Calculated properties

Task: estimate the SevenNet-l3i5+D3(BJ) (machine-learned potential) result for Ca₂SF₂ (I4/mmm, no. 139).
Answer: enthalpy of formation -3.3 eV/atom

Task: estimate the LDA result for ZrSbSe (Immm, no. 71) (remark: without LO-TO splitting).
Answer: highest-frequency Γ mode without LO–TO splitting 254 cm-1